DFT results

Task: estimate the PET-MAD-S 1.6 (machine-learned potential) result for ordered In₀.₅Al₀.₅N [No. 156] (+1% uniaxial deformation along [0001]).
Answer: E(ε) − E(0) 1.213 meV atom⁻¹ and uniaxial stress (+ tensile, − compressive) 3.059 GPa